DFT results

| formula | case | theory | remark | initial-state Y 3d binding-energy shift from the perfect crystal (mean over 2 atoms 2.9 Å from the defect's centre) [eV] | initial-state Y 3d binding-energy shift from the perfect crystal (one atom 3.2 Å from the defect's centre) [eV] | initial-state Y 3d binding-energy shift from the perfect crystal (one atom 3.9 Å from the defect's centre) [eV] | initial-state Y 3d binding-energy shift from the perfect crystal (one atom 4.4 Å from the defect's centre) [eV] | initial-state Y 3d binding-energy shift from the perfect crystal (one atom 4.8 Å from the defect's centre) [eV] | initial-state Y 3d binding-energy shift from the perfect crystal (one atom 5.4 Å from the defect's centre) [eV] |
|---|---|---|---|---|---|---|---|---|---|
| bixbyite yttria | complex formed by a germanium dopant on an yttrium site and a zirconium dopant on an yttrium site, -2 charge state, on two yttrium sites, one coordinated by 6 O at 2.25 to 2.33 Å and the other by 6 O at 2.28 Å | r2SCAN | such values missed their lab check, which had only other elements | -0.27 | -0.62 | -0.61 | -0.81 | -0.60 | -0.62 |